Computed values

In<sub>3</sub>Na<sub>2</sub>Ge (space group Cm, no. 8)
functional: DFT (r2SCAN)
magnetization M: 0.0 Bohr magnetons per atom

CaFe2O4-type Ga<sub>2</sub>CaO<sub>4</sub>
functional: DFT (r2SCAN)
magnetization M: 0.0 Bohr magnetons per atom

NdLiO<sub>2</sub> (space group P2<sub>1</sub>/c, no. 14)
functional: DFT (r2SCAN)
remark: 4f moments left out
magnetization M: 0.0 Bohr magnetons per atom

Ti3N (space group R-3c)
functional: DFT (r2SCAN)
magnetization M: 0.0 Bohr magnetons per atom

ScInS3 (space group Cmc21)
functional: vdW-DF-cx
magnetization M: 0.0 Bohr magnetons per atom

CsAgZrTe3 (space group P21/m)
functional: r2SCAN+rVV10
magnetization M: 0.0 Bohr magnetons per atom

Sr<sub>3</sub>SbBO<sub>3</sub> (space group P6<sub>3</sub>/mmc, no. 194)
functional: r2SCAN+rVV10
magnetization M: 0.0 Bohr magnetons per atom

Au<sub>3</sub>Y<sub>3</sub>Sb<sub>4</sub> (space group I-43d, no. 220)
functional: hybrid DFT (HSE06)
magnetization M: 0.0 Bohr magnetons per atom

Sn<sub>6</sub>Mn<sub>6</sub>Lu (space group P6/mmm, no. 191)
functional: DFT (r2SCAN)
magnetization M: 0.0 Bohr magnetons per atom

Al<sub>2</sub>CTe (space group I-42d, no. 122)
functional: hybrid DFT (HSE06)
magnetization M: 0.0 Bohr magnetons per atom

BiAsTe<sub>3</sub> (space group P2<sub>1</sub>/m, no. 11)
functional: optB86b-vdW
magnetization M: 0.0 Bohr magnetons per atom

Sr12Co10O27 (space group P1)
functional: r2SCAN+U
remark: the magnetic order is undecided
magnetization M: 0.0 Bohr magnetons per atom

Cs<sub>2</sub>TeO<sub>3</sub> (space group P321, no. 150)
functional: DFT (r2SCAN)
magnetization M: 0.0 Bohr magnetons per atom

Mn<sub>3</sub>MoB<sub>4</sub> (space group Pmm2, no. 25)
functional: DFT (r2SCAN)
magnetization M: 0.9 Bohr magnetons per atom

W<sub>2</sub>SrO<sub>6</sub> (space group Pnma, no. 62)
functional: r2SCANh
magnetization M: 0.1 Bohr magnetons per atom

Ba3AlAs3 (space group Cmce)
functional: DFT (r2SCAN)
magnetization M: 0.0 Bohr magnetons per atom

Pt<sub>3</sub>Se<sub>4</sub> (space group R-3m, no. 166)
functional: optB86b-vdW
magnetization M: 0.0 Bohr magnetons per atom

InMg<sub>2</sub>AgSe<sub>4</sub> (space group Pmn2<sub>1</sub>, no. 31)
functional: DFT (r2SCAN)
magnetization M: 0.0 Bohr magnetons per atom

Hf<sub>7</sub>Ca<sub>2</sub>O<sub>16</sub> (space group R-3, no. 148)
functional: PBE0
magnetization M: 0.0 Bohr magnetons per atom

AuHgSeF (space group Pmma, no. 51)
functional: DFT (r2SCAN)
magnetization M: 0.0 Bohr magnetons per atom

Ga<sub>2</sub>SiSe (space group I-42d, no. 122)
functional: hybrid DFT (HSE06)
magnetization M: 0.0 Bohr magnetons per atom

TiNb5C5 (space group C2/m)
functional: DFT (r2SCAN)
magnetization M: 0.0 Bohr magnetons per atom

Al<sub>3</sub>AuLa (space group I4mm, no. 107)
functional: DFT (r2SCAN)
magnetization M: 0.0 Bohr magnetons per atom

TbCuS2 (space group P21/c)
functional: DFT (r2SCAN)
remark: 4f moments left out
magnetization M: 0.0 Bohr magnetons per atom